Simulation summary

crystal  system  theory  remark  result
bare W(110) slab  MoCl5 adsorbed on a full inhibitor layer of butanethiol (bound by BuSH → C4H9S* + ½ H2; 6.1 per nm²), less one molecule per cell,, 1.48 nm² cell  r²SCAN+rVV10  it binds more strongly between the inhibitors; the adsorbed precursor is ionized, so this holds only at about one per cell; the reference layer relaxed to a lower form  nearest-neighbour distance from the molecule's Cl to inhibitor H 2.68 Å; height of the precursor Mo atom above the topmost heavy atom of the undisturbed layer 1.5 Å; net Bader charge of the adsorbed molecule -0.82 e
bare Cu(111)  HfCl4 adsorbed on a full inhibitor layer of phenol (bound by phenol → C6H5O* + ½ H2; 4.7 per nm²), 1.48 nm² cell  r²SCAN+rVV10  -  nearest-neighbour distance from the molecule's Cl to inhibitor H 2.99 Å; height of the precursor Hf atom above the topmost heavy atom of the undisturbed layer 3.4 Å; net Bader charge of the adsorbed molecule 0.01 e